{"formula": "Ca2MgPd2", "sg": "Immm", "case": "(001) surface", "xc": "RPBE", "RPBE-calculated oxygen adsorption energy ΔE_O* [eV]": -0.92, "ΔE_CO* (RPBE) [eV]": -0.62, "difference in adsorption energy (O minus CO) calculated with the RPBE functional [eV]": -0.306}
{"formula": "Al2Ta3C(110) slab", "sg": "P4132, cubic", "xc": "RPBE", "RPBE-calculated oxygen adsorption energy ΔE_O* [eV]": -2.267}
{"formula": "Pd5S2(100) slab", "sg": "C2/c, monoclinic", "xc": "RPBE", "RPBE-calculated oxygen adsorption energy ΔE_O* [eV]": 1.51, "ΔE_OH* (RPBE) [eV]": 1.02, "difference in adsorption energy (O minus OH) calculated with the RPBE functional [eV]": 0.50}
{"formula": "Ir3Li", "sg": "Imm2, orthorhombic", "xc": "RPBE", "RPBE-calculated oxygen adsorption energy ΔE_O* [eV]": -0.48, "RPBE-calculated nitrogen adsorption energy ΔE_N* [eV]": -1.04}